CdLi2SiSe2Te2 (space group Fmm2) was studied in GGA-PBEsol, where its density equals 4.455 g/cm³, its mean distance to the nearest neighbour equals 2.456 Å, its lattice constant a equals 8.240 Å, its lattice constant b equals 8.609 Å, its lattice constant c equals 11.93 Å and its mean distance from the Li site to its 4 nearest neighbours equals 2.600 Å.